Simulation summary

rutile GeO2 [P42/mnm], Bi substituting for Ge, 1 in 8 by PW91 (remark: doubtful) -> net spin moment of the cell 0.000 μB, largest spin moment on one atom 0.000 μB
TiPI [No. 156], Se_{P}, substituted fraction x = 1/9 by r²SCAN -> net spin moment of the cell 1 μB, largest spin moment on one atom 0.163 μB
PbMgSe2 (lead magnesium selenide) [No. 166], Ag_{Mg}, substituted fraction x = 1/7 by r²SCAN (remark: doubtful) -> substitution energy 2.87 eV
bismuth(III) telluride (Bi2Te3) [No. 166], 2D sheet, 3-layer by PBE+D3(BJ) -> electron affinity 4.44 eV; vs experiment: Bi2Te3 (R-3m): electron affinity 5.2 eV
Mg-Pt-Al compound MgPt2Al, thin (001)-oriented layer, ca. 10 Å thick, in the ordered crystal's own setting by WC -> computed band gap 0.00 eV
Mo-Ir compound MoIr [No. 187], (11-20) facet, 6.9 Å thick by PW91 -> work function 4.08 eV
3C-carborundum, (110) facet, H-terminated 13.9 Å slab by r²SCAN+D3(BJ) -> computed band gap 2.06 eV; vs experiment: bulk SiC (3C, F-43m): band gap 2.2 eV (bulk)
magnesium metagermanate (MgGeO3) [No. 12], (001) facet, 18.7 Å thick by PBEsol -> electron affinity 3.83 eV
NiFe, (110) film, about 10 Å thick, with Mn for the outermost Fe by PBEsol (remark: doubtful) -> spin polarisation near the Fermi level -42.32 %
ilmenite cadmium metastannate [No. 148], (11-20) facet, 11.0 Å thick by r²SCAN -> surface energy 1.35 J/m2
InBAlAs3 [No. 44], (100) facet, 3.8 Å thick by revPBE+D3(BJ) -> electron affinity 3.83 eV
Mn3Fe2RuAs3 (manganese iron ruthenium arsenide) [No. 38] by PBE -> mean distance from Ru to its 4 nearest neighbours 2.432 Å
In2Al3As5 (indium aluminum arsenide) [No. 160] by PBEsol -> volume 25.0 Å³/atom
Pt4SSe4Te3 [Pm] by HSE06 -> computed band gap 0.00 eV
Ti-Cr-Co compound TiCrCo4 [No. 216], Zr_{Ti}, substituted fraction x = 1/4 by PBE -> lattice constant a 6.674 Å, mean distance from the doped site to its 16 nearest neighbours 2.834 Å, change in volume per atom 2.638 %
CuCrBr4 (copper chromium bromide) [No. 10] by rVV10 -> mean spacing of the layers 5.983 Å
titanium monosilicide (TiSi) [No. 65], (100) facet, 9.1 Å thick by PBEsol -> mean distance to the nearest neighbour 2.622 Å, distance between the film's outermost nuclei 7.329 Å, shortest distance between two atoms 2.593 Å
ScCu2GaO4 [P-3m1], (11-20) surface, 7.7 Å film by PBEsol -> ionization energy 4.37 eV
Co-Cu-Ga compound CoCuGa3 [No. 156] by PBE -> volume 14.7 Å³/atom
KMnS2 (potassium manganese sulfide) [No. 15], (001) facet, 12.2 Å thick by PBE -> computed band gap 0.00 eV
Pb4SeTe3 [No. 123] by SCAN -> energy of formation -0.44 eV/atom
WC-type tantalum monocarbide, (11-20) facet, 4.5 Å thick by PBEsol -> density of states within about 0.2 eV of the Fermi level 0.549 states/eV per atom
gallium orthophosphate (GaPO4) [No. 20], (110) facet, 4.8 Å thick by LDA -> ionization energy 8.62 eV
TiVWN3 [Amm2], (010) surface, 8.5 Å film by LDA (remark: doubtful: it includes the strain energy of another functional's geometry) -> surface energy 3.48 J/m2
Al5GaSb6 [Cm], (010) surface, 19.8 Å film by PET-OMat-S (machine-learned potential) -> surface energy 0.54 J/m2
HfNb8N9 (hafnium niobium nitride) [No. 5], mid pair by vdW-DF-cx (remark: doubtful: it includes the strain energy of another functional's geometry) -> interaction energy of the pair (negative for attraction) 0.060 eV
GaAlSb2 (gallium aluminum antimonide) [No. 8], (010) facet, 8.4 Å thick by PBE -> surface energy 0.38 J/m2
iron(II) aluminate (FeAl2O4) [No. 227], Li_{i}[0], supercell size: 28 atoms by PBEsol (remark: doubtful) -> density of states within about 0.4 eV of the Fermi level 0.391 states/eV per atom
Ni-Au-Ag-In compound Ni5Au7AgIn3 [No. 38], Al_{In} (next to 10 Au and 2 Ni), substituted fraction x = 1/6 by PBE (remark: doubtful: it includes the strain energy of another functional's geometry) -> substitution energy -0.74 eV
TiGeSi2O8 [No. 71], P_{O} (next to 2 Si and 1 Ti), substituted fraction x = 1/24 by LAK -> net spin moment of the cell 1 μB, largest spin moment on one atom 0.398 μB
Nb2CO2Se [P21], (100) surface, 16.3 Å film by PBEsol -> ionization energy 6.56 eV
ScHf2ZrN (scandium hafnium zirconium nitride) [No. 63] by PBE (remark: doubtful: the average over energy may be far from the value at the Fermi level itself, and can even change the other way) -> density of states within about 0.4 eV of the Fermi level 0.696 states/eV per atom